DFT results

Compound & Case & Functional & Remark & Result \\
\hline
amorphous 4:2:3 indium-gallium-zinc oxide & In atom (bonded to 5 O; 3.06 Å from the defect) at an O vacancy (charge 0; the missing O was bonded to 3 In and 1 Zn; nearest metals In at 1.8 Å, Zn at 1.8 Å, In at 2.5 Å, In at 3.1 Å and Zn at 3.6 Å) & r²SCAN & not checked against measurements; a learned potential made the glass; with the core hole its sign may differ & initial-state In 1s core-level binding energy shift relative to the In average in the defect-free film 0.25 eV; ΔE_B(In 1s, initial state) with respect to the same site in the defect-free cell 0.06 eV \\
reduced-density amorphous InGaZnO4 (ρ = 5.24 g cm⁻³) & O atom (bonded to 2 Ga and 1 Zn; 3.26 Å from the defect) at interstitial H (charge +1; as a hydroxyl; nearest metals Zn at 2.4 Å, Zn at 2.5 Å, In at 2.7 Å, Ga at 3.5 Å and In at 3.6 Å) & LAK on r²SCAN geometries & such values missed their lab check; a learned potential made the glass & ¹⁷O QCC (C_Q) 3.70 MHz \\
monoclinic (P21/c) ZrO2 with Lu on 6.25% of the cation sites and Ta on 6.25% of the cation sites & stress-free, one quasi-random Zr28Lu2Ta2O64 cell & r²SCAN+rVV10 & - & effective CN of Lu 6.8; average bond distance of Lu to its bonded neighbors 2.222 Å; effective CN of Zr 6.7; average bond distance of Zr to its bonded neighbors 2.141 Å; effective CN of Ta 6.6; average bond distance of Ta to its bonded neighbors 2.046 Å \\
amorphous Al2O3 on amorphous InGaZn4O7 & Zn atom (bonded to 1 H at 1.80 Å and 3 O at 1.90 to 2.15 Å; bonded to the added H; 0.1 Å into the amorphous InGaZn4O7 from the interface) at an O vacancy with added 2 H (charge +2; 0.1 Å into the amorphous Al2O3 from the interface) in a stack & PBEsol ΔSCF on HSE06 geometries & atoms' shifts narrowly missed their lab check; one small model of the interface; includes a wider rearrangement of the stack; atoms move off their sites & Zn 2p binding energy shift relative to the average inside the defect-free amorphous InGaZn4O7 1.00 eV; initial-state (IS) core-level shift ΔE_IS of Zn 2p, with the mean binding energy inside the defect-free amorphous InGaZn4O7 taken as zero 1.21 eV; final-state relaxation component of the zinc 2p photoemission shift from the average line inside the amorphous InGaZn4O7 before the defect is introduced -0.21 eV \\
gas-phase ion-pair formation e⁻ + Ga(NMe2)3 → Ga(NMe2)2⁺ + NMe2⁻ + e⁻ & - & B2GP-PLYP-D3(BJ)//ωB97X-D3(BJ) & not checked against measurements & thermodynamic energy threshold E_thr at 0 K 8.88 eV \\
the aqueous cleavage of the Si-As bond of Si(OH)3-AsH2 (a cluster model of arsenic-doped silicon) by OH⁻ & 3 further explicit waters, etchant at 1 mol/L, associative path & r²SCAN-D4/SMD//B3LYP-D4 & this method missed its lab check & Gibbs energy change ΔG for forming the prereaction complex from the separated reactants at 25 °C -19.3 kJ/mol; G_rel of the Si–O bond-forming, H-transfer transition state TS1 (25 °C, zero at separated reactants) 39.0 kJ/mol; ΔG(INT1, adduct) at 25 °C relative to separated reactants 4.5 kJ/mol; Gibbs free energy change at 25 °C from the separated reactants to the second intermediate, with the bond broken and a new group bonded to the central atom -45.2 kJ/mol; ΔG(separated reactants → H-transfer TS3) at 25 °C -39.8 kJ/mol; Gibbs free energy of the product complex relative to the separated reactants at 25 °C -85.2 kJ/mol \\
non-crystalline SiO2 with 4.1 surface OH groups per square nanometer & (1-ethyl-1,4-cyclohexadiene)(ethylbenzene)ruthenium adsorbed on a full inhibitor layer of (dimethylamino)trimethylsilane (bound by SiMe3(NMe2) + H* → SiC3H9* + C2H7N; 2.8 per nm²), lateral cell area: 1.45 nm² & ωB97M-V//r²SCAN+rVV10 & not checked against measurements; crowded by its periodic images; one patch of a glass that a learned potential made; the slab has a lower form & molecular adsorption energy, E(surface + molecule) − E(surface) − E(molecule) -0.75 eV \\
isolated neutral Ti–Ti atom pair & lowest-energy state found, separate α and β spatial orbitals & scalar-relativistic r²SCAN & - & 2M_S at R = 1.8 Å 2 \\
gas-phase dissociative ionization e⁻ + PMe2(NHtBu) → PMe(NHtBu)⁺ + CH3 + 2 e⁻ & - & B2GP-PLYP-D3(BJ)//ωB97X-D3(BJ) & not checked against measurements & thermodynamic energy threshold E_thr at 0 K 8.96 eV \\
gas-phase reaction ZrCl3(NH2)⁻ → ZrCl2(NH2)⁻ + Cl & - & ωB97M-V//ωB97X-D3(BJ) & not checked against measurements & energy of dissociation at 0 K 5.13 eV \\
product complex of the gas-phase reaction Al(CH3CH(CH3)O)(CH3)2 + B(OH)(OSiH3)2 → Al(OB(OSiH3)2)(CH3)2 + CH3CH(CH3)OH & singlet; second reactant: a molecular model of boron's hydroxyl; surface modeled: silica & PW6B95-D3(BJ)//ωB97X-D3(BJ) & not checked against measurements & ΔH(298 K) relative to separated reactants -134.4 kJ/mol \\
gas-phase dissociative electron attachment e⁻ + Mo(NtBu)2Br → Mo(NtBu)Br⁻ + NtBu & - & B2GP-PLYP-D3(BJ)//ωB97X-D3(BJ) & not checked against measurements; spin-contaminated & thermodynamic energy threshold E_thr at 0 K 3.53 eV \\